Simulation summary

At the r2SCAN level, MgZrN₂ [R3̄m, No. 166] shows an elastic tensor component C44 of 100.6 GPa, a max. Γ phonon freq. (computed cell) of 643.0 cm⁻¹, a polycrystalline Poisson's ratio ν (Hill average) of 0.215, a polycrystalline P-wave velocity of 8.438 km s⁻¹, a polycrystalline transverse sound velocity of 5.083 km s⁻¹ and a Debye temperature ΘD from the average sound velocity of 742.6 K.
According to PET-OMAD-S (machine-learned potential), In4Ga3P7 [R3m] has an elastic tensor component C44 of 29.76 GPa, a polycrystalline Poisson's ratio ν (Hill average) of 0.287, an empirically estimated Vickers hardness of 5.206 GPa, a polycrystalline P-wave velocity of 5.039 km s⁻¹, a polycrystalline transverse sound velocity of 2.756 km s⁻¹ and a Debye temperature ΘD from the average sound velocity of 321.1 K.
According to PET-MAD-S 1.6+D3(BJ) (machine-learned potential), In₃Ga₂Al₂As₇ [I4̄m2, No. 119] has an elastic tensor component C44 of 44.11 GPa, a polycrystalline Poisson's ratio ν (Hill average) of 0.277, an empirically estimated Vickers hardness of 5.053 GPa, a polycrystalline P-wave velocity of 4.618 km s⁻¹, a polycrystalline transverse sound velocity of 2.565 km s⁻¹ and a Debye temperature ΘD from the average sound velocity of 291.8 K.
According to SevenNet-0 (machine-learned potential), LaAgSeS [P3m1, No. 156] has an elastic tensor component C44 of 9.21 GPa and a polycrystalline Poisson's ratio ν (Hill average) of 0.360.